DFT results

Formula & Space group & Case & Theory & Remark & Result \\
\hline
monoclinic Ga$_{2}$O$_{3}$ & - & pair made of a missing Ga atom and substitutional Hf on the Ga site, 4-fold O-coordinated Ga site (mean distance 1.84 Å) and 4-fold O-coordinated Ga site (mean distance 1.84 Å), total magnetic moment 2 μB for q = 0 and 1 μB for q = -1 & DD-r²SCAN & it has rearranged away from the named sites; one charge is never the lowest (negative U); such values missed their lab check & Franck–Condon shift d$_{FC}$ in charge state 0, from the geometry of charge state -1 1.38 eV; Huang-Rhys parameter for charge state 0, from the relaxed geometry of charge state -1 35; effective vibrational energy ħΩ of the charge 0 state along the 0/-1 configuration coordinate 34 meV; Franck–Condon shift d$_{FC}$ in charge state -1, from the geometry of charge state 0 1.39 eV; Huang-Rhys parameter for charge state -1, from the relaxed geometry of charge state 0 33; effective vibrational energy ħΩ of the charge -1 state along the 0/-1 configuration coordinate 37 meV \\
diamond cubic Si & Fd$\bar{3}$m & pair made of Na in an interstitial position and a substitutional Au dopant, spin magnetic moments of 0 and 1 μB in charge states 0 and -1, respectively, metastable in charge state 0 & HISS & the spin is unsure; a lower electronic state was found; such values missed their lab check & Franck–Condon shift d$_{FC}$ in charge state 0, from the geometry of charge state -1 0.22 eV; Huang-Rhys parameter for charge state 0, from the relaxed geometry of charge state -1 12; effective vibrational energy ħΩ of the charge 0 state along the 0/-1 configuration coordinate 18 meV; Franck–Condon shift d$_{FC}$ in charge state -1, from the geometry of charge state 0 0.14 eV; Huang-Rhys parameter for charge state -1, from the relaxed geometry of charge state 0 9.7; effective vibrational energy ħΩ of the charge -1 state along the 0/-1 configuration coordinate 15 meV \\
wurtzite AlN & P6$_{3}$mc & substitutional C on the Al site, total spin moment of 1 μB in the 0 charge state and 0 μB in the -1 charge state & DD-r²SCAN & such values missed their lab check & Franck–Condon shift d$_{FC}$ in charge state 0, from the geometry of charge state -1 1.81 eV; Huang-Rhys parameter for charge state 0, from the relaxed geometry of charge state -1 37; effective vibrational energy ħΩ of the charge 0 state along the 0/-1 configuration coordinate 46 meV; Franck–Condon shift d$_{FC}$ in charge state -1, from the geometry of charge state 0 1.74 eV; Huang-Rhys parameter for charge state -1, from the relaxed geometry of charge state 0 21; effective vibrational energy ħΩ of the charge -1 state along the 0/-1 configuration coordinate 80 meV \\
alpha-quartz SiO2 & P3221 & C on O's site next to interstitial Cu, net spin 2 μB at charge +1 and 1 μB at charge 0 & HISS & the spin is unsure; such values missed their lab check & Franck–Condon shift d$_{FC}$ in charge state +1, from the geometry of charge state 0 1.13 eV; Franck–Condon shift d$_{FC}$ in charge state 0, from the geometry of charge state +1 1.42 eV \\
HfZrO$_{4}$ & Pc & zirconium–oxygen divacancy, O site, 2 Hf + 2 Zr neighbours at a mean 2.19 Å, net moment 0 μB at charge +2 and 1 μB at charge +1, metastable form at charge +1 & r2SCAN & a lower electronic state was found; from an extrapolated curve; such values missed their lab check & Franck–Condon shift d$_{FC}$ in charge state +1, from the geometry of charge state +2 3.91 eV \\
3C-SiC & F-43m & interstitial N, net spin 1 μB at charge +2 and 0 μB at charge +1 & HISS & the spin is unsure; such values missed their lab check & Franck–Condon shift d$_{FC}$ in charge state +2, from the geometry of charge state +1 0.56 eV; Huang-Rhys parameter for charge state +2, from the relaxed geometry of charge state +1 7.7; effective vibrational energy ħΩ of the charge +2 state along the +2/+1 configuration coordinate 68 meV; Franck–Condon shift d$_{FC}$ in charge state +1, from the geometry of charge state +2 0.62 eV; Huang-Rhys parameter for charge state +1, from the relaxed geometry of charge state +2 7.9; effective vibrational energy ħΩ of the charge +1 state along the +2/+1 configuration coordinate 75 meV \\
diamond-cubic Ge & Fd-3m & vacancy of Ge next to interstitial F, net spin 2 μB at charge -1 and 1 μB at charge -2 & HSE06 & the spin is unsure; a lower electronic state was found; such values missed their lab check & Franck–Condon shift d$_{FC}$ in charge state -1, from the geometry of charge state -2 0.15 eV; Huang-Rhys parameter for charge state -1, from the relaxed geometry of charge state -2 15; effective vibrational energy ħΩ of the charge -1 state along the -1/-2 configuration coordinate 10 meV; effective vibrational energy ħΩ of the charge -2 state along the -1/-2 configuration coordinate 11 meV; luminescence band width at 0 K for capture of a hole by the defect with charge -2 0.08 eV \\
α-GaN & - & pair made of a missing N atom and substitutional P on the N site, total spin moment of 1 μB in the 0 charge state and 0 μB in the -1 charge state & HSE06 & such values missed their lab check & Franck–Condon shift d$_{FC}$ in charge state 0, from the geometry of charge state -1 0.70 eV; Huang-Rhys parameter for charge state 0, from the relaxed geometry of charge state -1 23; effective vibrational energy ħΩ of the charge 0 state along the 0/-1 configuration coordinate 26 meV; Franck–Condon shift d$_{FC}$ in charge state -1, from the geometry of charge state 0 0.69 eV; Huang-Rhys parameter for charge state -1, from the relaxed geometry of charge state 0 21; effective vibrational energy ħΩ of the charge -1 state along the 0/-1 configuration coordinate 29 meV \\
anatase TiO2 & I41/amd & vacancy of Ti, net spin 2 μB at charge 0 and 1 μB at charge -1, in a metastable form at charge -1 & HSE06 & one charge is never the lowest (negative U); such values missed their lab check & Franck–Condon shift d$_{FC}$ in charge state 0, from the geometry of charge state -1 1.62 eV; Huang-Rhys parameter for charge state 0, from the relaxed geometry of charge state -1 54; effective vibrational energy ħΩ of the charge 0 state along the 0/-1 configuration coordinate 27 meV; effective vibrational energy ħΩ of the charge -1 state along the 0/-1 configuration coordinate 43 meV \\
ferroelectric orthorhombic HfO$_{2}$ & - & substitutional C on the O site, O site type: 4 × Hf at mean 2.18 Å, spin polarization 0 μB at q = +6 and 1 μB at q = +5, metastable minimum used for q = +5 & HISS & it has rearranged away from the named sites; one charge is never the lowest (negative U); an unsure charge correction; a lower structure may be missing; such values missed their lab check & Franck–Condon shift d$_{FC}$ in charge state +6, from the geometry of charge state +5 1.33 eV; Huang-Rhys parameter for charge state +6, from the relaxed geometry of charge state +5 37; effective vibrational energy ħΩ of the charge +6 state along the +6/+5 configuration coordinate 31 meV; Franck–Condon shift d$_{FC}$ in charge state +5, from the geometry of charge state +6 1.17 eV; Huang-Rhys parameter for charge state +5, from the relaxed geometry of charge state +6 33; effective vibrational energy ħΩ of the charge +5 state along the +6/+5 configuration coordinate 30 meV \\
corundum (Al$_{2}$O$_{3}$) & - & substitutional Tc on the Al site, total spin moment of 1 μB in the +3 charge state and 2 μB in the +2 charge state & HSE06 & such values missed their lab check & Franck–Condon shift d$_{FC}$ in charge state +3, from the geometry of charge state +2 1.03 eV; Huang-Rhys parameter for charge state +3, from the relaxed geometry of charge state +2 13; effective vibrational energy ħΩ of the charge +3 state along the +3/+2 configuration coordinate 68 meV; Franck–Condon shift d$_{FC}$ in charge state +2, from the geometry of charge state +3 1.09 eV; Huang-Rhys parameter for charge state +2, from the relaxed geometry of charge state +3 14; effective vibrational energy ħΩ of the charge +2 state along the +3/+2 configuration coordinate 69 meV \\
zinc-blende GaAs & - & substitutional Os on the Ga site, total spin moment of 0 μB in the +1 charge state and 1 μB in the 0 charge state & HSE06 & such values missed their lab check & Franck–Condon shift d$_{FC}$ in charge state +1, from the geometry of charge state 0 0.16 eV; Huang-Rhys parameter for charge state +1, from the relaxed geometry of charge state 0 11; effective vibrational energy ħΩ of the charge +1 state along the +1/0 configuration coordinate 13 meV; Franck–Condon shift d$_{FC}$ in charge state 0, from the geometry of charge state +1 0.16 eV; Huang-Rhys parameter for charge state 0, from the relaxed geometry of charge state +1 11; effective vibrational energy ħΩ of the charge 0 state along the +1/0 configuration coordinate 14 meV \\
monoclinic ZrO2 & P21/c & C on O's site, on the O site with 3 Zr neighbours at a mean 2.09 Å, net spin 1 μB at charge +3 and 2 μB at charge +2 & r2SCAN & it has rearranged away from the named sites; one charge is never the lowest (negative U); the spin is unsure; such values missed their lab check & Franck–Condon shift d$_{FC}$ in charge state +3, from the geometry of charge state +2 1.89 eV \\
wurtzite ZnO & P6$_{3}$mc & substitutional P on the O site, spin magnetic moments of 0 and 1 μB in charge states +5 and +4, respectively, metastable in charge state +5 & DD-r²SCAN & it has rearranged away from the named sites; the same atoms are lower as another defect; one charge is never the lowest (negative U); an unsure charge correction; from an extrapolated curve; such values missed their lab check & Franck–Condon shift d$_{FC}$ in charge state +4, from the geometry of charge state +5 1.17 eV; Huang-Rhys parameter for charge state +4, from the relaxed geometry of charge state +5 57 \\
rutile SnO2 & P42/mnm & Mg on Sn's site, net spin 3 μB at charge +1 and 2 μB at charge 0 & HISS & the same atoms are lower as another defect; the spin is unsure; such values missed their lab check & Franck–Condon shift d$_{FC}$ in charge state +1, from the geometry of charge state 0 1.34 eV; Huang-Rhys parameter for charge state +1, from the relaxed geometry of charge state 0 36; effective vibrational energy ħΩ of the charge +1 state along the +1/0 configuration coordinate 33 meV; Franck–Condon shift d$_{FC}$ in charge state 0, from the geometry of charge state +1 1.36 eV; Huang-Rhys parameter for charge state 0, from the relaxed geometry of charge state +1 33; effective vibrational energy ħΩ of the charge 0 state along the +1/0 configuration coordinate 37 meV \\
bixbyite In$_{2}$O$_{3}$ & - & pair made of a missing In atom and substitutional Zn on the In site, 6-fold O-coordinated In site (mean distance 2.18 Å) and 6-fold O-coordinated In site (mean distance 2.19 Å), total magnetic moment 3 μB for q = +1 and 2 μB for q = 0 & HSE06 & the same atoms are lower as another defect; the spin is unsure; such values missed their lab check & Franck–Condon shift d$_{FC}$ in charge state +1, from the geometry of charge state 0 0.76 eV; Huang-Rhys parameter for charge state +1, from the relaxed geometry of charge state 0 24; effective vibrational energy ħΩ of the charge +1 state along the +1/0 configuration coordinate 27 meV; Franck–Condon shift d$_{FC}$ in charge state 0, from the geometry of charge state +1 1.08 eV; Huang-Rhys parameter for charge state 0, from the relaxed geometry of charge state +1 31; effective vibrational energy ħΩ of the charge 0 state along the +1/0 configuration coordinate 31 meV \\